Calculated properties

With r2SCAN+rVV10, we obtain for a surface O atom (bonded to H and Si, and to Mg of the adsorbate; 0.1 Å above the adsorbate-free surface's top heavy atom) beside intact adsorbed Mg(EtCp)2 on α-cristobalite SiO2(101) with 4.9 Q³ silanols/nm² (surface concentration Γ = 0.61 nm⁻²) a bond length O-H of 0.97 Å, a bond length O-Si of 1.65 Å and a bond length O-Mg (to the adsorbate) of 2.22 Å.